Simulation summary

Within DFT (LDA), triclinic GaInMg$_2$Zn$_4$ (space group P$\bar{1}$) (remark: doubtful: it includes the strain energy of another functional's geometry) is found to have a mixing energy relative to Zn$_2$GaMg and Zn$_2$InMg in the C2/m structure of 7.926 meV per atom.